First-principles data

With DFT-r2SCAN, we obtain for Fe8ThY3 in R3m a ΔHf of 0.04 eV atom⁻¹.
Calculations on AlFe7 in Im-3m with DFT-r2SCAN yield a ΔHf of -0.10 eV atom⁻¹.
Calculations on Ca3Te2O6Br2 in C2/m with the RPA on formation and cohesion (on r2SCAN's orbitals) yield a RPA atomization energy per atom of 4.21 eV atom⁻¹ and a RPA formation energy of -2.20 eV atom⁻¹.
With DFT-r2SCAN, we obtain for AlFe3Mn(22-1) in P2_1/c a work function of 4.51 eV.
Calculations on the (221) surface of Si2ON2 (disilicon dinitride oxide) in Cmc2_1 with r2SCAN+rVV10 (remark: may be polar) yield a surface energy γ of 2.77 J/m^2.
With r2SCAN+rVV10, we obtain for IrDyGe2 in Immm a mass density of 11.13 g/cm3, a ΔE vs. competing phases of -26 meV per atom and a DOS at EF of 0.28 per eV per atom.
With diffusion Monte Carlo on cohesion (with LDA's fixed nodes, against r2SCAN+rVV10), we obtain for SiTe in Cmc21 a DMC correction to the cohesive energy of -0.04 eV atom⁻¹.
With DFT-HSE06, we obtain for TiBi2O5 in Cmc2_1 a computed direct band gap of 3.92 eV and a bandgap calculated with spin–orbit coupling (SOC) of 3.60 eV.
With DFT-r2SCAN, we obtain for the (103) surface of Fe2Co in I4/mmm a work function of 4.91 eV.
With DFT-r2SCAN, we obtain for SnZnCuAgSe4(101) in I-4 a surface energy γ of 0.34 J/m^2.
With DFT-r2SCAN, we obtain for Ni12Fe3Li(113) in P4/mmm a surface energy γ of 2.27 J/m^2.
With r2SCAN+U, we obtain for Cr2Sc2O7 in C2/m a magnetic moment of 0.00 Bohr magnetons per atom.